DFT results

* S3SrTe (Pna21): r2SCAN+rVV10 shifted to the HSE06 gap refractive index at 589 nm for light polarized along a 3.12, real part of the refractive index for E ∥ b at 589 nm 3.11, index of refraction along c at a wavelength of 589 nm 3.01
* B4Fe3O12Pu (C2): r2SCAN+U ΔH_f -2.45 eV atom⁻¹
* As2Mg2O8Sr (P-1): r²SCAN nearest-neighbour bond length d(As–O) 1.66 Å, nearest-neighbour bond length d(Mg–O) 1.97 Å, nearest-neighbour bond length d(Sr–O) 2.52 Å
* BaWF6 (C2/m): r2SCAN+U site-resolved magnetic moment (W) 0.91 Bohr magnetons
* CrNiPt (Imm2): r²SCAN absolute local spin moment on Cr including SOC 2.71 Bohr magnetons
* CaAl2Se2S2 (Cccm): r²SCAN stiffness coefficient c44 8.2 GPa, stiffness coefficient c55 26.8 GPa, stiffness coefficient c66 25.6 GPa
* Cl6LiMoRb (C2): r2SCAN+U+rVV10 nearest-neighbour bond length d(Mo–Cl) 2.37 Å, nearest-neighbour bond length d(Li–Cl) 2.48 Å, nearest-neighbour bond length d(Rb–Cl) 3.21 Å
* BaMg10Zn2 (Fmmm): r²SCAN occupation n_5p per Ba atom 6.0, barium 5p band centre (filled states only, Fermi level at zero) -13.60 eV, occupation n_3d per Zn atom 10, zinc 3d band centre (filled states only, Fermi level at zero) -7.41 eV
* IrPtZn2 (P4/mmm): r²SCAN volume per atom 13.8 Å^3/atom
* Cu3La2Pt (Fmmm): r²SCAN σ_abs/V for a small spherical nanoparticle in water at λ = 400–700 nm 20 μm²/μm³, σ_abs/V for a small spherical nanoparticle in water at λ = 700–1350 nm 5.4 μm²/μm³
* Ca2Ga3Ir (R-3m): r²SCAN nearest-neighbour bond length d(Ir–Ga) 2.70 Å, nearest-neighbour bond length d(Ca–Ga) 3.13 Å
* Br4CaLiRb (P21/m): HSE06 calculated E_g^dir 5.37 eV, calculated E_g (with SOC) 5.29 eV